First-principles data

* P42/nmc-phase HfO$_{2}$ with 12.5% Ce on the cation sublattice, dopants filling neighbouring cation planes one by one, the planes normal to the b axis of the polar phase, fully relaxed Hf$_{28}$Ce$_{4}$O$_{64}$ supercell: r2SCAN+rVV10 theoretical density 10.085 g/cm3, effective frequency of the polar phonons 148 1/cm
* crystalline Hf(C$_{5}$H$_{5}$)$_{3}$, molecular crystal, SG P63/m, 2 f.u./primitive cell: rev-vdW-DF2 density ρ 2.265 g/cm3, lattice constant a 7.904 Å, lattice constant c 10.132 Å
* t-ZrO$_{2}$:Ba (P42/nmc) with 6.25% Ba on the cation sublattice and 3.12% charge-compensating V_O on the O sublattice, epitaxially strained to the (111) plane of the polar phase at -2% biaxial strain, in its own lowest-energy orientation, single Zr$_{30}$Ba$_{2}$O$_{62}$ SQS: r2SCAN+rVV10 (remark: the tetragonal cell is distorted, and is tetragonal only on average) theoretical density 6.097 g/cm3, effective frequency of the polar phonons 246 1/cm
* polar orthorhombic (Pca21) Hf$_{0.5}$Zr$_{0.5}$O$_{2}$ with Sr on 3.12% of the cation sites and compensating vacancies on 1.56% of the O sites, (111) film, in-plane biaxial strain +1%, a single quasi-random Zr$_{16}$Hf$_{15}$SrO$_{63}$ configuration: r2SCAN+rVV10 theoretical density 7.951 g/cm3, effective frequency of the polar phonons 293 1/cm
* Mo$_{2}$N (space group #141), randomly distributed substitutional Cl on N sites, concentration 19% on the nitrogen sublattice, 6.2 per 100 sites overall: DFT-PBEsol (remark: the perfect host distorts too; even the perfect host changes shape in PBEsol, so it may not keep this structure; a cell changed shape, which a film might not allow; not fully relaxed) calculated density 9.28 g/cm3, volume dilatation referred to a perfect lattice of as many sites (uncertain by no less than 0.5 percentage points) 5.3 %
* titanium-doped HfO$_{2}$ in the polar Pca2_1 phase, Ti on 6.25% of cation sites, (001) film, in-plane biaxial strain +1%, a single quasi-random Hf$_{30}$Ti$_{2}$O$_{64}$ configuration: r2SCAN+rVV10 theoretical density 10.085 g/cm3, effective frequency of the polar phonons 288 1/cm
* indium-doped ZrO$_{2}$, monoclinic P21/c polymorph, 6.25% cation-site substitution, 1.56% of O sites vacant as compensation, epitaxially strained to the (001) plane of the polar phase at 0% biaxial strain, in its own lowest-energy orientation, single Zr$_{30}$In$_{2}$O$_{63}$ SQS: r2SCAN+rVV10 theoretical density 5.904 g/cm3, effective frequency of the polar phonons 347 1/cm
* Rh$_{2}$Si (space group #62), randomly distributed Rh vacancies, concentration 9% on the rhodium sublattice, 6.2 per 100 sites overall: DFT-PBEsol (remark: the perfect host distorts too) calculated density 9.38 g/cm3, volume dilatation referred to a perfect lattice of as many sites (uncertain by no less than 0.5 percentage points) -2.4 %
* amorphous Ti$_{47}$N$_{33}$O$_{20}$, NM calculation: RPBE on rescaled r2SCAN cells (remark: not checked against measurements; a learned potential made the glass) mass density, ρ 4.50 g/cm3
* Hf$_{0.25}$Zr$_{0.75}$O$_{2}$ in the tetragonal P42/nmc phase with 3.12% germanium substitution on the cation sublattice, 0 GPa, Zr$_{24}$Hf$_{7}$GeO$_{64}$ quasirandom supercell, single configuration: r2SCAN+rVV10 theoretical density 7.056 g/cm3, effective frequency of the polar phonons 210 1/cm
* solid W(C12H18)(CO)3 (C12H18 has SMILES Cc1c(C)c(C)c(C)c(C)c1C), molecular crystal, space group Pbca, 8 formula units per primitive cell, hypothetical packing copied from the Cr analogue: rev-vdW-DF2 density ρ 2.038 g/cm3, smallest unit cell dimension 13.552 Å, second-largest lattice constant 13.608 Å, largest unit cell dimension 15.201 Å
* As-doped wurtzite AlN (8.33% anion substitution), fully relaxed Al$_{48}$N$_{44}$As$_{4}$ supercell: r2SCAN+rVV10 theoretical density 3.445 g/cm3, ω$_{eff}$,⊥ of the polar phonons (⊥ c) 634 1/cm, effective polar phonon frequency parallel to c 560 1/cm
* Gd/F co-substituted polar orthorhombic ZrO$_{2}$, Gd at 3.12% of the cation sublattice and F at 1.56% of the anion sublattice, 0 GPa, Zr$_{31}$GdO$_{63}$F quasirandom supercell, single configuration: r2SCAN+rVV10 theoretical density 6.097 g/cm3, effective frequency of the polar phonons 303 1/cm
* solid In(C9H11F6N2O)(Me)2 (C9H11F6N2O has SMILES CN(C)CCN=C(C=C([O-])C(F)(F)F)C(F)(F)F), crystalline molecular solid, P21/c, 4 formula units per primitive unit cell, crystallographic disorder removed in the model: rev-vdW-DF2 density ρ 1.809 g/cm3, length of the crystallographic unique axis 10.987 Å, lowest non-acoustic phonon frequency at the Gamma point 10 1/cm
* wurtzite ZnO with Mg on 16.7% of the cation sites, (0001) film at +1% biaxial strain, one quasi-random Zn40Mg8O48 cell: r2SCAN+rVV10 theoretical density 5.238 g/cm3, ω$_{eff}$,⊥ of the polar phonons (⊥ c) 416 1/cm, effective polar phonon frequency parallel to c 381 1/cm
* amorphous Ni$_{55}$W$_{45}$, NM calculation: PBEsol on rescaled r2SCAN cells (remark: not checked against measurements; a learned potential made the glass) mass density, ρ 14.89 g/cm3
* solid C12H28GeO4 (SMILES CC(C)[O][Ge]([O]C(C)C)([O]C(C)C)[O]C(C)C), molecular crystal, SG I41/a, 2 f.u./primitive cell: rev-vdW-DF2 density ρ 1.295 g/cm3, lattice constant a 8.057 Å, lattice constant c 24.412 Å, lowest non-acoustic phonon frequency at the Gamma point 18 1/cm
* a-Al$_{3}$O$_{3}$N, across 5 models of 112 atoms each: r2SCAN+rVV10 (remark: a learned potential made the glass) density 3.17 g/cm³
* Hf$_{0.5}$Zr$_{0.5}$O$_{2}$ in the tetragonal P42/nmc phase with 18.8% titanium substitution on the cation sublattice, 0 GPa, Hf$_{13}$Zr$_{13}$Ti$_{6}$O$_{64}$ quasirandom supercell, single configuration: r2SCAN+rVV10 (remark: the tetragonal cell is distorted, and is tetragonal only on average) theoretical density 7.544 g/cm3
* t-ZrO$_{2}$:Sb (P42/nmc) with 6.25% Sb on the cation sublattice and 1.56% charge-compensating V_O on the O sublattice, 0 GPa, Zr$_{30}$Sb$_{2}$O$_{63}$ quasirandom supercell, single configuration: r2SCAN+rVV10 (remark: the tetragonal cell is distorted, and is tetragonal only on average) theoretical density 6.082 g/cm3, effective frequency of the polar phonons 236 1/cm
* Al/Nb co-substituted HfO$_{2}$ (monoclinic, P21/c) with cation fractions of 6.25% and 6.25%, respectively, epitaxially strained to the (001) plane of the polar phase at +2% biaxial strain, in its own lowest-energy orientation, single Hf$_{28}$Al$_{2}$Nb$_{2}$O$_{64}$ SQS: r2SCAN+rVV10 theoretical density 9.563 g/cm3, effective frequency of the polar phonons 339 1/cm
* t-ZrO$_{2}$:Yb (P42/nmc) with 6.25% Yb on the cation sublattice and 1.56% charge-compensating V_O on the O sublattice, 0 GPa, Zr$_{30}$Yb$_{2}$O$_{63}$ quasirandom supercell, single configuration: r2SCAN+rVV10 theoretical density 6.317 g/cm3, effective frequency of the polar phonons 227 1/cm
* Ba,Ta-codoped polar orthorhombic ZrO$_{2}$ (Pca2₁) with 3.12% Ba and 6.25% Ta on the cation sites, 0 GPa, Zr$_{29}$Ta$_{2}$BaO$_{64}$ quasirandom supercell, single configuration: r2SCAN+rVV10 theoretical density 6.322 g/cm3, effective frequency of the polar phonons 294 1/cm
* t-HfO$_{2}$:Sc (P42/nmc) with 6.25% Sc on the cation sublattice and 1.56% charge-compensating V_O on the O sublattice, epitaxially strained to the (111) plane of the polar phase at 0% biaxial strain, in its own lowest-energy orientation, single Hf$_{30}$Sc$_{2}$O$_{63}$ SQS: r2SCAN+rVV10 (remark: the tetragonal cell is distorted, and is tetragonal only on average) theoretical density 10.070 g/cm3, effective frequency of the polar phonons 251 1/cm